Relaxed structures from a DFT study of Er in place of Al at the 180° domain wall on (11-20) in wurtzite AlN

They can include metastable forms and reference structures, such as a clean host or a free molecule. Learned potentials proposed many of the starting structures, and made any amorphous part.

The defect with the wall at one place (Al119ErN120), relaxed in r2SCAN+rVV10:
240
Lattice="9.9454 0 0 0 10.7515 0 -0.0003 2.6871 23.3518" pbc="T T T"
N 2.795 2.966 0.823
Al 4.71 2.978 0.828
N 7.765 2.969 0.827
Al 9.68 2.98 0.838
N 0.309 4.741 0.821
Al 2.224 4.729 0.825
N 5.28 4.742 0.819
Al 7.194 4.731 0.826
N 2.796 8.342 0.82
N 7.767 8.344 0.821
Al 4.71 8.354 0.825
Al 9.681 8.355 0.828
N 0.31 10.115 0.826
Al 2.224 10.104 0.828
N 5.28 10.117 0.821
Al 7.195 10.106 0.827
Al 4.696 0.272 2.346
Al 9.669 0.273 2.347
Al 2.21 2.059 2.347
Al 7.181 2.06 2.349
Al 4.696 5.649 2.344
Al 9.668 5.649 2.343
N 2.806 5.651 2.348
N 7.778 5.652 2.349
Al 2.21 7.435 2.345
N 5.292 7.433 2.35
Al 7.182 7.436 2.345
N 2.806 0.275 2.351
N 7.778 0.276 2.351
N 0.32 2.056 2.355
N 5.292 2.057 2.352
N 0.32 7.433 2.35
N 2.802 2.958 3.898
Al 4.698 2.959 3.898
N 7.774 2.958 3.899
Al 9.671 2.959 3.898
N 0.315 4.75 3.891
Al 2.212 4.748 3.894
N 5.288 4.75 3.895
Al 7.184 4.749 3.895
N 2.801 8.333 3.897
Al 4.698 8.335 3.897
N 7.774 8.334 3.897
Al 9.671 8.335 3.896
N 0.315 10.125 3.898
Al 2.212 10.124 3.897
N 5.288 10.126 3.898
Al 7.185 10.125 3.898
N 0.32 2.056 5.442
Al 2.209 2.058 5.449
N 5.292 2.056 5.445
Al 7.182 2.06 5.449
Al 4.696 5.649 5.445
Al 9.668 5.649 5.439
N 2.808 5.651 5.439
N 7.778 5.652 5.441
N 0.32 7.433 5.443
Al 2.21 7.435 5.448
N 5.292 7.433 5.445
Al 7.182 7.436 5.448
N 2.806 11.025 5.445
Al 4.696 11.024 5.45
N 7.778 11.027 5.445
Al 9.668 11.024 5.448
N 2.796 2.963 6.974
Al 4.71 2.976 6.97
N 7.766 2.969 6.973
Al 9.681 2.979 6.963
N 0.316 4.738 6.953
Al 2.23 4.726 6.96
N 5.277 4.74 6.97
Al 7.192 4.731 6.963
N 2.795 8.341 6.974
N 7.766 8.344 6.972
Al 4.71 8.354 6.969
Al 9.68 8.356 6.965
N 0.31 10.115 6.97
Al 2.224 10.104 6.968
N 5.28 10.117 6.976
Al 7.194 10.106 6.969
Al 2.896 2.039 8.608
Al 7.869 2.042 8.605
N 9.783 2.047 8.59
N 4.811 2.053 8.605
Al 0.413 5.67 8.573
N 2.327 5.655 8.594
Al 5.379 5.667 8.603
N 7.29 5.658 8.592
Al 2.897 7.417 8.608
N 4.81 7.43 8.605
Al 7.866 7.418 8.604
N 9.783 7.429 8.596
Al 0.409 11.037 8.602
N 2.325 11.027 8.604
Al 5.382 11.041 8.61
N 7.296 11.031 8.603
Al 0.42 2.959 10.109
N 2.311 2.961 10.131
Al 5.396 2.961 10.129
N 7.287 2.964 10.133
Al 2.909 4.746 10.121
N 4.796 4.745 10.127
N 9.772 4.744 10.07
Al 7.884 4.75 10.111
Al 0.423 8.33 10.123
N 2.312 8.334 10.136
Al 5.396 8.335 10.13
N 7.287 8.337 10.131
Al 2.912 10.119 10.128
N 4.8 10.119 10.135
Al 7.88 10.121 10.127
N 9.771 10.109 10.122
N 9.777 2.03 11.641
Al 0.417 5.628 11.615
Al 2.907 2.06 11.681
N 4.8 2.061 11.68
Al 7.882 2.053 11.677
N 2.323 5.639 11.686
Al 5.395 5.654 11.668
N 7.277 5.658 11.654
Al 2.9 7.438 11.691
N 4.796 7.442 11.686
Al 7.881 7.44 11.684
N 9.785 7.436 11.692
Al 0.427 11.019 11.658
N 2.323 11.018 11.681
Al 5.39 11.022 11.685
N 7.284 11.019 11.677
N 9.69 4.624 13.012
Al 0.416 2.91 13.187
Al 5.395 2.935 13.238
N 7.277 2.923 13.237
N 2.322 2.96 13.237
Al 2.971 4.741 13.223
N 4.865 4.742 13.226
Al 7.834 4.716 13.181
N 2.323 8.337 13.249
Al 5.396 8.349 13.226
Al 0.417 8.402 13.224
N 7.278 8.353 13.216
Al 2.905 10.135 13.242
N 4.8 10.136 13.242
Al 7.881 10.14 13.232
N 9.778 10.18 13.218
Al 2.899 2.066 14.799
N 4.796 2.061 14.799
Al 7.881 2.061 14.799
N 9.784 2.085 14.799
Er 0.351 5.641 14.8
N 2.536 5.645 14.799
Al 5.414 5.646 14.799
N 7.373 5.644 14.799
Al 2.972 7.46 14.799
N 4.866 7.46 14.799
Al 7.834 7.507 14.799
N 9.692 7.699 14.799
Al 0.415 11.035 14.799
N 2.313 11.025 14.799
Al 5.394 11.022 14.799
N 7.295 11.017 14.799
N 2.323 8.337 16.349
Al 0.416 2.91 16.411
Al 5.395 2.935 16.36
N 7.277 2.922 16.361
N 2.322 2.96 16.361
Al 2.972 4.74 16.374
N 4.866 4.742 16.372
Al 7.833 4.716 16.417
Al 5.396 8.349 16.371
Al 0.417 8.402 16.373
N 7.278 8.353 16.382
Al 2.906 10.135 16.355
N 4.8 10.136 16.356
Al 7.881 10.139 16.365
N 9.778 10.181 16.38
N 9.689 4.623 16.587
N 2.323 5.64 17.91
Al 5.395 5.653 17.932
N 7.276 5.658 17.943
Al 2.9 7.438 17.909
N 4.795 7.441 17.911
Al 7.88 7.441 17.916
N 9.785 7.435 17.905
Al 0.426 11.018 17.942
N 2.323 11.019 17.916
Al 5.389 11.021 17.916
N 7.284 11.019 17.921
Al 2.906 12.812 17.919
N 4.8 12.811 17.917
Al 7.881 12.804 17.923
Al 0.417 5.627 17.984
N 9.777 12.781 17.956
Al 0.417 2.957 19.484
N 2.316 2.957 19.469
Al 5.393 2.959 19.464
N 7.291 2.96 19.468
Al 2.906 4.747 19.471
N 4.8 4.749 19.473
N 9.777 4.749 19.529
Al 7.882 4.751 19.482
Al 0.42 8.327 19.47
N 2.316 8.329 19.464
Al 5.393 8.332 19.463
N 7.291 8.331 19.469
Al 2.909 10.12 19.465
N 4.804 10.123 19.466
Al 7.878 10.122 19.467
N 9.776 10.113 19.478
Al 5.395 5.648 21.025
N 2.316 5.651 21.022
N 7.282 5.651 21.027
Al 2.911 7.434 21.019
N 4.8 7.433 21.013
Al 7.881 7.434 21.023
N 9.772 7.431 21.021
Al 0.423 11.02 21.026
N 2.313 11.023 21.013
Al 5.396 11.023 21.018
N 7.286 11.025 21.015
Al 2.91 12.809 21.02
N 4.8 12.808 21.013
Al 7.882 12.81 21.022
N 9.771 12.803 21.028
Al 0.428 5.65 21.055
Al 0.409 2.976 22.547
N 2.325 2.964 22.545
Al 5.382 2.977 22.539
N 7.296 2.966 22.546
Al 2.898 4.726 22.544
N 4.811 4.739 22.548
Al 7.869 4.729 22.548
N 2.325 8.342 22.543
N 7.296 8.344 22.545
Al 0.41 8.355 22.542
Al 5.382 8.354 22.538
Al 2.897 10.104 22.538
N 4.811 10.117 22.543
Al 7.869 10.105 22.54
N 9.783 10.115 22.549
N 9.784 4.737 22.567

The defect with the wall at one place (Al119ErN120), relaxed in r2SCAN+rVV10:
240
Lattice="9.9454 0 0 0 10.7515 0 -0.0003 2.6871 23.3518" pbc="T T T"
N 2.804 2.967 0.809
Al 4.718 2.978 0.816
N 7.776 2.964 0.81
Al 9.691 2.974 0.808
N 0.317 4.735 0.796
Al 2.231 4.73 0.812
N 5.289 4.741 0.811
Al 7.204 4.727 0.814
N 2.809 8.346 0.798
N 7.773 8.343 0.8
Al 4.721 8.355 0.809
Al 9.687 8.358 0.779
N 0.317 10.117 0.802
Al 2.234 10.106 0.811
N 5.29 10.119 0.811
Al 7.203 10.105 0.815
N 2.813 0.274 2.337
Al 4.704 0.272 2.336
N 7.788 0.271 2.342
N 0.329 2.046 2.328
Al 2.22 2.058 2.333
N 5.3 2.056 2.341
Al 7.188 2.056 2.334
Al 4.704 5.65 2.335
N 7.789 5.65 2.337
Al 9.68 5.648 2.315
N 2.813 5.653 2.338
N 0.328 7.433 2.276
Al 2.216 7.439 2.317
N 5.304 7.434 2.333
Al 7.191 7.434 2.327
Al 9.677 11.018 2.329
N 0.323 4.719 3.846
Al 9.683 8.316 3.821
N 2.817 2.956 3.883
Al 4.71 2.959 3.891
N 7.777 2.955 3.887
Al 9.673 2.956 3.864
Al 2.218 4.741 3.883
N 5.3 4.749 3.886
Al 7.193 4.748 3.887
N 2.823 8.347 3.86
Al 4.705 8.342 3.874
N 7.777 8.327 3.892
N 0.315 10.125 3.898
Al 2.219 10.129 3.89
N 5.304 10.13 3.892
Al 7.2 10.126 3.897
N 0.41 7.312 5.218
N 0.322 2.118 5.424
Al 2.219 2.077 5.438
N 5.3 2.073 5.448
Al 7.195 2.072 5.448
N 2.823 5.612 5.443
Al 4.705 5.624 5.444
N 7.778 5.649 5.443
Al 9.684 5.599 5.392
Al 2.267 7.405 5.387
N 5.234 7.43 5.432
Al 7.128 7.429 5.429
N 2.822 11.042 5.422
Al 4.705 11.037 5.432
Al 9.684 11.091 5.43
N 7.778 11.025 5.455
N 2.805 2.954 7.005
Al 4.706 2.959 7.005
N 7.787 2.962 7.005
Al 9.685 2.973 7.005
Al 2.219 4.749 7.005
N 5.304 4.75 7.005
N 0.316 4.774 7.005
Al 7.201 4.754 7.005
N 2.728 8.333 7.005
Al 4.686 8.334 7.005
N 7.562 8.333 7.005
Er 9.747 8.331 7.005
N 5.234 10.148 7.005
Al 7.127 10.149 7.005
Al 2.266 10.196 7.005
N 0.409 10.388 7.005
N 0.322 2.118 8.586
Al 2.219 2.077 8.571
N 5.3 2.073 8.562
Al 7.194 2.072 8.561
N 2.823 5.612 8.566
Al 4.705 5.624 8.565
N 7.778 5.649 8.567
Al 9.684 5.599 8.617
Al 2.267 7.405 8.622
N 5.234 7.43 8.577
Al 7.127 7.428 8.579
N 2.822 11.041 8.588
Al 4.704 11.038 8.577
N 7.777 11.025 8.554
Al 9.683 11.091 8.579
N 0.41 7.312 8.791
N 2.817 2.956 10.126
Al 4.711 2.958 10.121
N 7.777 2.956 10.122
Al 9.673 2.955 10.148
Al 2.219 4.741 10.129
N 5.3 4.748 10.123
Al 7.194 4.749 10.125
N 2.823 8.347 10.149
Al 4.705 8.341 10.137
N 7.777 8.328 10.116
N 0.314 10.124 10.11
Al 2.219 10.129 10.121
N 5.304 10.129 10.117
Al 7.2 10.126 10.114
N 0.323 4.718 10.162
Al 9.683 8.316 10.189
N 0.324 2.05 11.684
Al 2.222 2.059 11.672
N 5.295 2.06 11.671
Al 7.191 2.058 11.67
N 2.809 5.648 11.674
Al 4.706 5.648 11.67
N 7.784 5.646 11.674
Al 9.683 5.646 11.689
N 0.322 7.437 11.735
Al 2.218 7.44 11.687
N 5.3 7.438 11.678
Al 7.194 7.436 11.677
N 2.808 11.02 11.675
Al 4.706 11.021 11.668
N 7.784 11.018 11.669
Al 9.68 11.016 11.675
N 2.814 2.962 13.221
Al 4.703 2.96 13.224
N 7.786 2.96 13.219
Al 9.677 2.957 13.231
N 0.328 4.74 13.234
Al 2.218 4.747 13.228
N 5.3 4.745 13.219
Al 7.19 4.746 13.226
N 2.817 8.339 13.233
Al 4.705 8.336 13.231
N 7.783 8.339 13.227
N 0.328 10.12 13.227
Al 2.218 10.122 13.229
N 5.3 10.122 13.219
Al 7.189 10.123 13.225
Al 9.672 8.338 13.26
Al 2.231 2.042 14.746
Al 7.203 2.041 14.744
N 5.289 2.054 14.749
Al 4.717 5.665 14.745
Al 7.201 7.414 14.749
Al 4.717 11.043 14.743
N 7.775 11.03 14.749
Al 9.69 11.044 14.748
N 0.317 2.052 14.755
N 2.803 5.655 14.752
N 7.775 5.652 14.751
Al 9.691 5.664 14.753
N 0.316 7.426 14.772
Al 2.231 7.417 14.754
N 5.289 7.427 14.754
N 2.803 11.032 14.751
Al 0.419 2.979 16.386
N 2.333 2.968 16.379
Al 5.39 2.978 16.383
N 7.305 2.966 16.378
Al 2.905 4.729 16.385
N 4.82 4.74 16.379
Al 7.876 4.728 16.385
N 9.79 4.739 16.384
N 2.335 8.345 16.385
N 7.304 8.342 16.381
Al 0.42 8.355 16.395
Al 5.39 8.354 16.386
Al 2.906 10.106 16.384
N 4.82 10.117 16.377
Al 7.876 10.104 16.383
N 9.79 10.116 16.379
Al 2.918 2.06 17.903
Al 0.431 5.648 17.905
Al 5.404 5.648 17.904
N 7.294 5.65 17.909
N 2.322 5.651 17.908
Al 2.919 7.435 17.906
N 4.808 7.432 17.91
Al 7.89 7.434 17.905
N 9.78 7.432 17.913
Al 0.432 11.025 17.901
N 2.322 11.027 17.906
Al 5.404 11.024 17.902
N 7.294 11.026 17.906
N 4.808 12.809 17.907
Al 7.89 12.81 17.903
N 9.78 12.808 17.908
N 9.785 10.125 19.449
Al 0.429 2.959 19.454
N 2.326 2.958 19.454
Al 5.402 2.959 19.455
N 7.299 2.957 19.454
Al 2.915 4.749 19.456
N 4.812 4.75 19.456
Al 7.888 4.748 19.455
N 9.785 4.749 19.456
Al 0.429 8.335 19.456
N 2.326 8.334 19.456
Al 5.402 8.335 19.456
N 7.298 8.333 19.456
Al 2.916 10.124 19.453
N 4.812 10.125 19.453
Al 7.888 10.124 19.452
Al 0.431 5.648 21.006
Al 5.404 5.647 21.008
N 7.294 5.649 21.003
N 2.322 5.651 21.003
Al 2.918 7.435 21.007
N 4.808 7.432 21.003
Al 7.891 7.433 21.007
N 9.78 7.431 21
Al 0.432 11.024 20.997
N 2.322 11.027 20.999
Al 5.404 11.024 21.003
N 7.292 11.027 20.997
Al 2.918 12.812 21.006
N 4.808 12.809 21.003
Al 7.89 12.81 21.006
N 9.78 12.808 21
Al 0.42 2.979 22.523
N 2.333 2.968 22.53
Al 5.39 2.978 22.527
N 7.305 2.965 22.532
Al 2.906 4.73 22.527
N 4.82 4.741 22.533
Al 7.876 4.728 22.526
N 9.789 4.739 22.527
N 2.334 8.345 22.531
N 7.304 8.338 22.532
Al 0.419 8.354 22.521
Al 5.39 8.351 22.527
Al 2.908 10.106 22.521
N 4.823 10.115 22.528
Al 7.87 10.102 22.518
N 9.784 10.113 22.511

The defect with the wall at one place (Al119ErN120), relaxed in r2SCAN+rVV10:
240
Lattice="9.9454 0 0 0 10.7515 0 -0.0003 2.6871 23.3518" pbc="T T T"
N 2.796 2.966 0.814
Al 4.71 2.978 0.82
N 7.768 2.967 0.815
Al 9.682 2.979 0.819
N 0.31 4.74 0.816
Al 2.224 4.728 0.82
N 5.282 4.74 0.816
Al 7.196 4.729 0.821
N 2.796 8.342 0.816
N 7.768 8.343 0.817
Al 4.71 8.353 0.821
Al 9.682 8.354 0.822
N 0.31 10.115 0.808
Al 2.224 10.104 0.817
N 5.281 10.116 0.812
Al 7.195 10.104 0.818
N 2.808 0.274 2.339
Al 4.697 0.272 2.336
N 7.779 0.275 2.339
Al 9.669 0.273 2.329
N 0.321 2.057 2.341
Al 2.211 2.059 2.338
N 5.293 2.057 2.345
Al 7.183 2.06 2.339
N 2.807 5.649 2.344
Al 4.697 5.647 2.34
N 7.779 5.65 2.345
Al 9.67 5.647 2.338
N 0.321 7.43 2.341
Al 2.211 7.434 2.339
N 5.293 7.431 2.345
Al 7.183 7.434 2.34
N 2.803 2.957 3.89
Al 4.7 2.958 3.893
N 7.775 2.958 3.891
Al 9.672 2.96 3.888
N 0.316 4.749 3.889
Al 2.213 4.747 3.89
N 5.29 4.749 3.892
Al 7.186 4.749 3.893
N 2.803 8.331 3.891
Al 4.7 8.333 3.892
N 7.775 8.332 3.891
Al 9.673 8.332 3.886
N 0.317 10.123 3.871
Al 2.213 10.122 3.885
N 5.29 10.124 3.886
Al 7.185 10.123 3.885
N 0.32 2.054 5.433
Al 2.21 2.056 5.44
N 5.294 2.058 5.442
Al 7.184 2.061 5.444
N 2.809 5.647 5.437
Al 4.698 5.646 5.445
N 7.779 5.649 5.443
Al 9.67 5.644 5.442
N 0.319 7.428 5.431
Al 2.209 7.431 5.442
N 5.295 7.431 5.44
Al 7.185 7.436 5.446
N 2.813 11.027 5.428
Al 4.698 11.024 5.435
N 7.778 11.027 5.43
Al 9.669 11.023 5.414
N 0.332 10.113 6.91
Al 2.24 10.1 6.95
N 2.789 2.957 6.971
Al 4.702 2.973 6.968
N 7.774 2.966 6.969
Al 9.686 2.972 6.96
N 0.319 4.728 6.957
Al 2.232 4.723 6.96
N 5.276 4.735 6.972
Al 7.192 4.726 6.967
N 2.797 8.334 6.968
Al 4.71 8.349 6.964
N 7.767 8.351 6.97
Al 9.683 8.358 6.952
N 5.271 10.115 6.962
Al 7.187 10.111 6.953
Al 0.4 11.026 8.532
Al 2.884 2.039 8.612
Al 7.87 2.05 8.608
N 4.795 2.057 8.608
N 9.792 2.054 8.611
N 2.333 5.646 8.597
Al 0.419 5.658 8.58
Al 5.377 5.663 8.607
N 7.288 5.653 8.597
Al 2.897 7.412 8.603
N 4.806 7.426 8.6
Al 7.873 7.409 8.597
N 9.786 7.393 8.557
N 2.326 11.018 8.601
Al 5.379 11.051 8.59
N 7.274 11.052 8.576
N 9.68 9.994 9.896
Al 0.419 3.026 10.119
N 2.316 2.962 10.147
Al 5.397 2.975 10.12
N 7.273 2.982 10.115
Al 2.908 4.754 10.136
N 4.795 4.755 10.142
Al 7.883 4.763 10.127
N 9.773 4.799 10.117
Al 0.418 8.289 10.076
N 2.316 8.338 10.133
Al 5.397 8.313 10.131
N 7.273 8.303 10.134
Al 2.972 10.113 10.114
N 4.858 10.113 10.124
Al 7.833 10.091 10.07
Al 2.971 2.082 11.697
N 4.865 2.083 11.695
Al 7.833 2.131 11.697
N 9.691 2.32 11.695
N 2.312 5.648 11.694
Al 5.393 5.646 11.697
N 7.294 5.642 11.695
Al 0.414 5.661 11.696
Al 2.898 7.441 11.696
N 4.795 7.437 11.694
Al 7.881 7.437 11.695
N 9.784 7.463 11.692
Er 0.348 11.013 11.687
N 2.534 11.019 11.693
Al 5.413 11.021 11.696
N 7.372 11.019 11.693
N 2.322 2.96 13.245
Al 0.416 3.025 13.268
Al 5.394 2.973 13.267
N 7.277 2.977 13.278
Al 2.904 4.759 13.25
N 4.799 4.76 13.252
Al 7.88 4.764 13.261
N 9.777 4.804 13.275
Al 0.415 8.286 13.306
N 2.321 8.336 13.257
Al 5.394 8.311 13.255
N 7.277 8.299 13.256
Al 2.97 10.116 13.268
N 4.864 10.117 13.267
Al 7.833 10.093 13.311
N 9.69 10.001 13.478
Al 2.9 2.062 14.804
N 4.795 2.065 14.807
Al 7.881 2.065 14.811
N 9.785 2.06 14.801
Al 0.426 5.642 14.837
N 2.322 5.643 14.812
Al 5.389 5.645 14.811
N 7.283 5.643 14.817
Al 2.906 7.436 14.814
N 4.799 7.436 14.813
Al 7.881 7.428 14.818
N 2.322 11.015 14.806
Al 5.394 11.029 14.827
N 7.276 11.034 14.838
N 9.776 7.406 14.851
Al 0.417 11.004 14.877
Al 0.419 2.951 16.367
N 2.316 2.954 16.359
Al 5.393 2.956 16.36
N 7.291 2.956 16.364
Al 2.908 4.745 16.362
N 4.804 4.746 16.361
Al 7.877 4.746 16.363
N 9.776 4.737 16.373
Al 0.416 8.332 16.38
N 2.315 8.333 16.363
Al 5.393 8.334 16.361
N 7.29 8.336 16.363
Al 2.905 10.124 16.368
N 4.8 10.124 16.368
Al 7.881 10.127 16.378
N 9.777 10.123 16.423
Al 2.908 2.062 17.912
N 4.804 2.061 17.911
Al 0.419 5.641 17.918
N 2.317 5.644 17.911
Al 5.393 5.644 17.911
N 7.29 5.645 17.913
Al 2.906 7.436 17.913
N 4.804 7.436 17.911
Al 7.879 7.436 17.915
N 9.775 7.431 17.925
Al 0.424 11.023 17.946
N 2.32 11.023 17.919
Al 5.391 11.021 17.918
N 7.286 11.022 17.924
Al 7.878 12.811 17.916
N 9.776 12.81 17.918
Al 0.421 2.959 19.463
N 2.318 2.957 19.461
Al 5.394 2.958 19.459
N 7.29 2.958 19.464
Al 2.908 4.748 19.46
N 4.804 4.749 19.461
Al 7.879 4.748 19.461
N 9.776 4.747 19.467
Al 0.42 8.332 19.468
N 2.318 8.332 19.463
Al 5.393 8.332 19.46
N 7.29 8.332 19.465
Al 2.909 10.123 19.465
N 4.804 10.123 19.466
Al 7.879 10.123 19.468
N 9.776 10.122 19.483
Al 0.424 5.647 21.017
N 2.314 5.649 21.009
Al 5.397 5.647 21.014
N 7.286 5.649 21.01
Al 2.911 7.433 21.015
N 4.8 7.431 21.009
Al 7.883 7.433 21.016
N 9.772 7.43 21.015
Al 0.425 11.024 21.026
N 2.315 11.025 21.013
Al 5.397 11.023 21.017
N 7.285 11.026 21.015
Al 2.911 12.81 21.013
N 4.8 12.808 21.008
Al 7.883 12.81 21.015
N 9.773 12.807 21.01
Al 0.411 2.978 22.531
N 2.326 2.966 22.536
Al 5.383 2.977 22.532
N 7.297 2.966 22.538
Al 2.898 4.728 22.532
N 4.812 4.74 22.538
Al 7.869 4.728 22.533
N 9.784 4.739 22.539
N 2.325 8.341 22.539
N 7.297 8.341 22.54
Al 0.41 8.352 22.536
Al 5.383 8.352 22.534
Al 2.898 10.103 22.535
N 4.812 10.115 22.54
Al 7.869 10.103 22.537
N 9.784 10.114 22.545

The defect with the wall at one place (Al119ErN120), relaxed in r2SCAN+rVV10:
240
Lattice="9.9454 0 0 0 10.7515 0 -0.0003 2.6871 23.3518" pbc="T T T"
N 2.794 2.966 0.815
Al 4.708 2.978 0.819
N 7.766 2.967 0.813
Al 9.681 2.979 0.82
N 0.308 4.74 0.816
Al 2.223 4.728 0.821
N 5.28 4.741 0.815
Al 7.194 4.729 0.82
N 2.794 8.342 0.815
N 7.766 8.343 0.816
Al 4.708 8.354 0.82
Al 9.68 8.354 0.822
N 0.308 10.115 0.809
Al 2.222 10.104 0.818
N 5.279 10.116 0.811
Al 7.193 10.105 0.816
N 2.805 0.275 2.341
Al 4.693 0.273 2.334
N 7.777 0.276 2.337
Al 9.666 0.273 2.329
N 0.318 2.057 2.342
Al 2.208 2.059 2.338
N 5.29 2.057 2.343
Al 7.18 2.06 2.336
N 2.805 5.649 2.345
Al 4.694 5.648 2.339
Al 9.667 5.648 2.337
N 7.777 5.65 2.343
N 0.319 7.431 2.342
Al 2.208 7.434 2.338
N 5.291 7.432 2.343
Al 7.18 7.434 2.338
N 2.799 2.957 3.892
Al 4.696 2.958 3.892
N 7.772 2.96 3.887
Al 9.669 2.959 3.891
N 0.314 4.748 3.887
Al 2.211 4.748 3.894
N 5.286 4.749 3.891
Al 7.183 4.75 3.891
N 2.8 8.332 3.89
Al 4.697 8.333 3.892
N 7.773 8.335 3.889
Al 9.67 8.333 3.889
N 0.315 10.122 3.872
Al 2.211 10.123 3.889
N 5.285 10.124 3.884
Al 7.181 10.125 3.882
N 0.311 2.06 5.437
Al 2.208 2.059 5.439
N 5.284 2.062 5.441
Al 7.182 2.063 5.434
N 2.799 5.643 5.444
Al 4.697 5.646 5.439
N 7.773 5.647 5.439
Al 9.671 5.644 5.434
N 0.312 7.435 5.435
Al 2.208 7.435 5.437
N 5.289 7.436 5.439
Al 7.187 7.438 5.438
N 2.799 11.022 5.437
Al 4.693 11.023 5.429
N 7.772 11.024 5.425
Al 9.67 11.022 5.41
N 0.322 10.125 6.944
N 2.795 2.952 6.995
Al 4.684 2.961 6.992
N 7.778 2.966 6.981
Al 9.668 2.953 6.994
N 0.318 4.733 6.98
Al 2.207 4.74 6.996
N 5.288 4.743 6.988
Al 7.178 4.748 6.988
N 2.807 8.338 6.983
Al 4.693 8.335 6.988
N 7.778 8.342 6.992
Al 9.673 8.34 6.989
Al 2.213 10.124 6.994
N 5.285 10.119 6.971
Al 7.168 10.124 6.968
Al 9.631 11.032 8.44
N 0.302 2.043 8.537
Al 2.227 2.026 8.53
N 5.265 2.07 8.523
Al 7.177 2.065 8.506
N 2.8 5.642 8.521
Al 4.709 5.661 8.516
N 7.763 5.656 8.51
Al 9.678 5.669 8.488
N 0.339 7.4 8.48
Al 2.243 7.408 8.505
N 5.27 7.427 8.516
Al 7.186 7.413 8.51
N 2.819 11.017 8.527
Al 4.739 11.046 8.503
N 7.714 11.053 8.486
N 9.692 9.972 9.934
Al 0.409 3.05 10.142
N 7.284 2.995 10.133
N 9.794 4.804 10.135
Al 0.408 8.293 10.114
N 4.892 10.114 10.135
Al 7.815 10.074 10.096
N 2.331 2.964 10.164
Al 5.386 3 10.153
Al 2.896 4.737 10.166
N 4.808 4.757 10.165
Al 7.877 4.75 10.157
N 2.337 8.335 10.153
Al 5.385 8.327 10.165
N 7.279 8.304 10.161
Al 2.981 10.081 10.151
Al 2.977 2.077 11.69
N 4.863 2.079 11.697
Al 7.838 2.131 11.69
N 9.689 2.322 11.695
N 2.311 5.648 11.7
Al 5.4 5.649 11.696
N 7.294 5.646 11.699
Al 0.421 5.66 11.698
Al 2.904 7.434 11.695
N 4.793 7.433 11.701
Al 7.887 7.435 11.696
N 9.783 7.453 11.702
Er 0.357 11.022 11.679
N 2.537 11.016 11.694
Al 5.425 11.025 11.692
N 7.371 11.026 11.694
N 2.325 2.956 13.243
Al 0.419 3.024 13.27
Al 5.397 2.973 13.269
N 7.279 2.975 13.276
Al 2.909 4.755 13.255
N 4.803 4.76 13.254
Al 7.883 4.762 13.264
N 9.78 4.802 13.278
Al 0.419 8.287 13.309
N 2.325 8.333 13.258
Al 5.398 8.312 13.259
N 7.28 8.3 13.258
Al 2.973 10.113 13.271
N 4.867 10.118 13.265
Al 7.839 10.093 13.31
N 9.696 10.002 13.472
Al 2.902 2.06 14.803
N 4.797 2.063 14.807
Al 7.883 2.064 14.81
N 9.787 2.059 14.8
Al 0.428 5.642 14.838
N 2.324 5.641 14.813
Al 5.391 5.644 14.812
N 7.285 5.643 14.817
Al 2.908 7.434 14.815
N 4.802 7.435 14.814
Al 7.883 7.428 14.819
N 2.325 11.014 14.806
Al 5.397 11.028 14.826
N 7.279 11.033 14.837
N 9.778 7.405 14.853
Al 0.419 11.003 14.875
Al 0.421 2.95 16.367
N 2.317 2.953 16.359
Al 5.394 2.955 16.36
N 7.293 2.955 16.364
Al 2.91 4.744 16.363
N 4.805 4.745 16.362
Al 7.879 4.746 16.364
N 9.777 4.736 16.374
Al 0.418 8.332 16.381
N 2.317 8.333 16.364
Al 5.394 8.334 16.362
N 7.292 8.335 16.364
Al 2.907 10.123 16.368
N 4.801 10.124 16.367
Al 7.883 10.127 16.377
N 9.779 10.123 16.421
Al 2.908 2.061 17.912
N 4.805 2.06 17.91
Al 0.42 5.641 17.919
N 2.318 5.643 17.911
Al 5.394 5.644 17.912
N 7.29 5.645 17.913
Al 2.907 7.435 17.914
N 4.805 7.435 17.912
Al 7.88 7.436 17.916
N 9.776 7.43 17.926
Al 0.424 11.022 17.945
N 2.321 11.022 17.919
Al 5.392 11.02 17.917
N 7.287 11.022 17.923
Al 7.879 12.811 17.915
N 9.777 12.81 17.918
Al 0.421 2.958 19.463
N 2.318 2.957 19.461
Al 5.394 2.958 19.459
N 7.29 2.957 19.463
Al 2.908 4.747 19.46
N 4.804 4.748 19.462
Al 7.88 4.748 19.461
N 9.777 4.747 19.468
Al 0.42 8.332 19.469
N 2.318 8.332 19.464
Al 5.394 8.332 19.461
N 7.29 8.332 19.465
Al 2.909 10.122 19.465
N 4.804 10.123 19.466
Al 7.879 10.123 19.468
N 9.776 10.121 19.483
Al 0.424 5.647 21.017
N 2.313 5.649 21.009
Al 5.396 5.647 21.014
N 7.286 5.649 21.009
Al 2.91 7.433 21.015
N 4.8 7.431 21.009
Al 7.882 7.433 21.016
N 9.772 7.43 21.015
Al 0.424 11.023 21.026
N 2.314 11.025 21.013
Al 5.396 11.023 21.016
N 7.285 11.026 21.014
Al 2.91 12.809 21.014
N 4.8 12.808 21.007
Al 7.882 12.809 21.015
N 9.773 12.807 21.011
Al 0.41 2.978 22.532
N 2.325 2.966 22.537
Al 5.381 2.978 22.531
N 7.296 2.966 22.537
Al 2.896 4.728 22.533
N 4.81 4.74 22.538
Al 7.868 4.728 22.533
N 9.783 4.739 22.54
N 2.324 8.341 22.54
N 7.296 8.341 22.539
Al 0.41 8.353 22.536
Al 5.382 8.353 22.533
Al 2.897 10.103 22.535
N 4.81 10.115 22.54
Al 7.868 10.103 22.536
N 9.783 10.114 22.545
